Computed values

Task: estimate the PBEsol result for Zr₄CuSe₄S₄ in F4̄3m, cubic.
Answer: bulk modulus B 69 GPa

Q: What does PBEsol give for BaCuSn in C2/m, monoclinic?
A: The bulk modulus B is 32 GPa.

Task: estimate the PBEsol result for ScRhCu₂ in I4/mmm, tetragonal.
Answer: bulk modulus B 153 GPa

Q: What does PBEsol give for CuCoCl₃I in P1, triclinic?
A: The bulk modulus B is 7 GPa.

Task: estimate the r²SCAN result for Sr2CuSb in I4/mmm.
Answer: bulk modulus B 37 GPa

Q: What does EAM (force field) give for TaW₅Pt₂ in P4̄m2, tetragonal?
A: The bulk modulus B is 271 GPa.

Q: What does SevenNet-0 (machine-learned potential) give for FeCo₂Pt₃Ni₂ in P4mm, tetragonal?
A: The bulk modulus B is 190 GPa.

Task: estimate the PBEsol result for HfZrSi₄ in P1̄, triclinic.
Answer: bulk modulus B 137 GPa

Q: What does PET-OMat-S (machine-learned potential) give for Fe₅CoPd₃Pt in Pmm2, orthorhombic?
A: The bulk modulus B is 118 GPa.

Task: estimate the PBEsol result for GdLa₂O₃ in P3̄m1, trigonal.
Answer: bulk modulus B 142 GPa

Task: estimate the r²SCAN result for MgYAuAg in F4̄3m, cubic.
Answer: bulk modulus B 82 GPa

Task: estimate the PET-OMat-S (machine-learned potential) result for CoNiCu₂ in C2/m, monoclinic.
Answer: bulk modulus B 168 GPa

Task: estimate the PBEsol result for VRuTe₃ in R3̄, rhombohedral.
Answer: bulk modulus B 77 GPa

Q: What does PET-MAD-S 1.6 (machine-learned potential) give for BeZn₃Te₃S in R3m, rhombohedral?
A: The bulk modulus B is 55 GPa.

Q: What does PET-OMat-S (machine-learned potential) give for Sr₂MgBiP in Cmc2₁, orthorhombic?
A: The bulk modulus B is 35 GPa.

Q: What does PBEsol give for K₂MgZrSe₄ in P2/m, monoclinic?
A: The bulk modulus B is 42 GPa.